{"compound": "AlAs₃Ga₅P₃", "space_group": "#6", "method": "DFT-PBEsol", "bulk modulus [GPa]": 77}
{"compound": "Ge₂PtTi", "space_group": "#31", "method": "PET-MAD-S 1.6 (machine-learned potential)", "bulk modulus [GPa]": 122}
{"compound": "Sc₃Th", "space_group": "#221", "method": "DFT-PBEsol", "bulk modulus [GPa]": 56}
{"compound": "L10 AuPd", "method": "DFT-PBE", "bulk modulus [GPa]": 155}
{"compound": "ordered Zn₀.₇₅Cd₀.₂₅O", "space_group": "#221", "method": "SevenNet-l3i5 (machine-learned potential)", "bulk modulus [GPa]": 160}
{"compound": "Ga₆In₂Se₇Te", "space_group": "#156", "method": "MACE-MPA-0+D3(BJ) (machine-learned potential)", "bulk modulus [GPa]": 31}
{"compound": "I3ClF12", "space_group": "Cm", "method": "PET-MAD-S 1.6+D3(BJ) (machine-learned potential)", "bulk modulus [GPa]": 20}
{"compound": "Ba₆BiNa₂O₁₂Sb", "space_group": "#148", "method": "MACE-MPA-0 (machine-learned potential)", "bulk modulus [GPa]": 72}
{"compound": "Al₂CoRu", "space_group": "#123", "method": "PET-OMat-S (machine-learned potential)", "bulk modulus [GPa]": 180}
{"compound": "B₄CoFe₃", "space_group": "#6", "method": "PET-OMat-S (machine-learned potential)", "bulk modulus [GPa]": 263}
{"compound": "ordered Si₀.₅Ge₀.₄Sn₀.₁", "space_group": "#44", "method": "DFT-PBE", "bulk modulus [GPa]": 69}
{"compound": "CdLi₃", "space_group": "#221", "method": "DFT-PBE", "bulk modulus [GPa]": 22}